First-principles data

Compound; Space group; System; Theory; Remark; Theoretical smallest direct gap [eV]; measured
rutile GeO2; P42/mnm, No. 136; -; DFT-HSE06; -; 3.885; band gap = 4.6 eV (rutile)
monoclinic BaBiO3; C2/m; +1% uniaxial strain along [010], other dimensions held; BLYP; doubtful: the gap is so narrow that the bands may be crossed or inverted; 1.011; -